DFT results

DFT (r2SCAN) gives orthorhombic Au2Cu3Ti (Cmcm) a density of 12.26 g/cm³, an energy above competing phases of 25 meV/atom, a cohesive energy of 4.09 eV/atom and a states at Fermi level of 0.37 per eV per atom.